At the HSEsol level, a free-standing 2D crystal of ordered W₀.₅Mo₀.₅S₂ (remark: doubtful: the step to a band edge, which was taken from another method's bands, may not hold here) shows an electron affinity χ of 5.83 eV.
According to DFT (PBE), a free-standing 2D crystal of SnSSe (remark: doubtful) has an electron affinity χ of 5.43 eV.
At the DFT (PBEsol) level, a free-standing 2D crystal of AlNbAs₂Br₂ (remark: doubtful) shows an electron affinity χ of 4.92 eV.
At the DFT (PBE) level, a free-standing 2D crystal of ZrSSe (with the lattice vectors of SnSSe) (remark: doubtful) shows an electron affinity χ of 5.13 eV.
According to HSE06 hybrid DFT, a free-standing 2D crystal of ordered GaSe₀.₅S₀.₅ (remark: doubtful) has an electron affinity χ of 3.53 eV.
At the HSEsol level, a free-standing 2D crystal of WTe₂ (remark: doubtful: the step to a band edge, which was taken from another method's bands, may not hold here) shows an electron affinity χ of 3.37 eV.
According to HSE06@PBE, a free-standing 2D crystal of BN has an electron affinity χ of 0.98 eV.
According to SCAN, a free-standing 2D crystal of GeSc₂Te₄ (uniaxially strained by +2.4% along a shortest lattice vector, transverse dimensions unchanged) has an electron affinity χ of 4.54 eV.
At the DFT (PBEsol) level, a free-standing 2D crystal of Pb₃GeSSe₂Te (uniaxial strain ε_xx = +1.5%, x ∥ shortest lattice vector) (remark: doubtful) shows an electron affinity χ of 3.74 eV.
At the DFT (PBEsol) level, a sheet of HfSn2S3Se3 (remark: doubtful) shows an electron affinity χ of 5.76 eV.
According to HSE06 hybrid DFT, a free-standing 2D crystal of MoO₂ has an electron affinity χ of 5.75 eV.
According to RPBE, a free-standing 2D crystal of ordered SnS₀.₇₅Se₀.₂₅ (remark: doubtful) has an electron affinity χ of 3.13 eV.
At the DFT-LDA level, a free-standing 2D crystal of Sc₂SeTe₂ (remark: doubtful) shows an electron affinity χ of 4.98 eV.
At the DFT (PBEsol) level, a free-standing 2D crystal of ZrHf₂S₆ shows an electron affinity χ of 5.28 eV.
According to DFT (PBE), a sheet of BiCl3 has an electron affinity χ of 4.49 eV.
At the HSE06 hybrid DFT level, a free-standing 2D crystal of NaSbBr₄ (with the lattice vectors of AgSbBr₄) shows an electron affinity χ of 4.41 eV.